1. HfZr3Ge2N2 [P3m1]: DFT (PBEsol) energy of formation -1.30 eV per atom
2. Ti₃C₂P [P6₃/mmc]: N12 energy of formation -1.00 eV per atom